We ran r²SCAN on Al2GeC (10-12) in P6_3/mmc and found that its surface energy is 1.23 J/m². When FeGa2 (101) in P4/mmm is calculated with r²SCAN, the surface energy is 1.65 J/m². When ordered GaAs0.75P0.25 (110) in P-43m is calculated with r²SCAN+rVV10, the surface energy is 0.90 J/m². When barium hexathiohypodiphosphate (110) in P2_1/c is calculated with r²SCAN+rVV10, the surface energy is 0.33 J/m². When iron antimonate (011) in P2/c is calculated with r²SCAN, the surface energy is 1.15 J/m². We ran r²SCAN on ScAuGe (0001) in P6_3mc and found that its surface energy is 1.31 J/m². When KLiBaSrH6 (110) in F-43m is calculated with r²SCAN (remark: perhaps lowered by a distortion), the surface energy is 0.25 J/m². When Ca4Bi2O9 (10-12) in P-3c1 is calculated with r²SCAN, the surface energy is 1.04 J/m². When rubidium orthosilicate (110) in I-4 is calculated with r²SCAN, the surface energy is 0.17 J/m². When Sc3Zr4Ir4Cu3Sn3Sb4 (111) in C2 is calculated with r²SCAN (remark: may be polar), the surface energy is 1.71 J/m². We ran r²SCAN on TiNbAl2 (021) in Cmmm and found that its surface energy is 1.92 J/m². When Hf2TiW3 (10-12) in P6_3/mmc is calculated with r²SCAN, the surface energy is 2.81 J/m². We ran PBEsol on Ti13Ir4Pd15N6 (210) in Pm-3m and found that its surface energy is 2.44 J/m². When layered perovskite distrontium ruthenate (001) is calculated with r²SCAN, the surface energy is 0.78 J/m². When Fe5GeSi2 (010) in Cmcm is calculated with r²SCAN, the surface energy is 1.88 J/m². We ran r²SCAN on Na3PtAg2Sn3 (100) in Cmc2_1 and found that its surface energy is 0.57 J/m².